Q: What does r2SCAN+rVV10 with HSE06 band edges give for the YSi(010) (Cmcm)/SrZrO₃(110) (Pm3̄m) contact (remark: this method failed a lab check: a barrier's change between two metals on one substrate)?
A: The electron barrier is 0.612 eV and the hole barrier is 4.24 eV.

Q: What does r2SCAN with HSE06 band edges give for a C₄₉-TiSi₂/BP(110) Schottky junction (remark: this method failed a lab check: a barrier's change between two contacts on one III–V crystal; this method failed a lab check: a barrier's change between two nitrides or other such compounds on Si or Ge)?
A: The electron barrier is 1.17 eV and the hole barrier is 0.780 eV.

Task: estimate the r2SCAN with HSE06 band edges result for a NiGe/InP(001) Schottky junction (remark: this method failed a lab check: a barrier's change between two contacts on one III–V crystal; this method failed a lab check: a barrier's change between two nitrides or other such compounds on Si or Ge).
Answer: electron barrier 0.296 eV and hole barrier 1.04 eV

Q: What does r2SCAN+rVV10 with HSE06 band edges give for the Nb(100) (Im3̄m)/MgF₂(100) (P4₂/mnm) contact, lattice match 3 (remark: this method failed a lab check: a barrier's change between two metals on one substrate)?
A: The electron barrier is 2.16 eV and the hole barrier is 7.47 eV.

Task: estimate the r2SCAN+rVV10 with HSE06 band edges result for the C(0001) (P6₃/mmc)/KAgO(110) (I4/mmm) contact (remark: this method failed a lab check: a barrier's change between two metals on one substrate).
Answer: electron barrier 2.13 eV and hole barrier 0.834 eV

Task: estimate the r2SCAN+rVV10 with HSE06 band edges result for R-3m Ti5Al2C3(0001) on P21/m HfSe3(001) (remark: this method failed a lab check: a barrier's change between two metals on one substrate).
Answer: electron barrier -0.0332 eV and hole barrier 0.860 eV

Q: What does r2SCAN+rVV10 with HSE06 band edges give for Pm-3m LaZn(110) on P4mm PbTiO3(100) (remark: this method failed a lab check: a barrier's change between two metals on one substrate)?
A: The electron barrier is 0.208 eV and the hole barrier is 2.65 eV.

Task: estimate the r2SCAN with HSE06 band edges result for a Mo₃Si/InP(001) Schottky junction (remark: this method failed a lab check: a barrier's change between two contacts on one III–V crystal; this method failed a lab check: a barrier's change between two nitrides or other such compounds on Si or Ge).
Answer: electron barrier 0.278 eV and hole barrier 1.06 eV

Task: estimate the r2SCAN+rVV10 with HSE06 band edges result for single-layer MoSe₂ on an Au(100) electrode (remark: this method failed a lab check: a barrier's change between two contacts, against spectra).
Answer: electron barrier 0.748 eV and hole barrier 1.06 eV

Task: estimate the r2SCAN+rVV10 with HSE06 band edges result for the Sr-terminated SrHfO₃(101) (orthorhombic perovskite type)–K(110) interface.
Answer: electron barrier 1.80 eV

Task: estimate the r2SCAN+rVV10 with HSE06 band edges result for the Ag(111) (Fm3̄m)/TbPO₄(110) (I4₁/amd) contact (remark: this method failed a lab check: a barrier's change between two metals on one substrate; 4f levels left out).
Answer: electron barrier 3.29 eV and hole barrier 4.62 eV

Q: What does r2SCAN+rVV10 with HSE06 band edges give for the Hf-terminated SrHfO₃(010) (orthorhombic perovskite type)–Zr(0001) interface?
A: The electron barrier is 1.40 eV.